Calculated properties

1. LaCu2 (I41/amd, #141): r2SCAN ΔE_f -0.18 eV/atom
2. Y12FeCo4Pb (Immm), (001) surface: r2SCAN surface energy 1.18 J m-2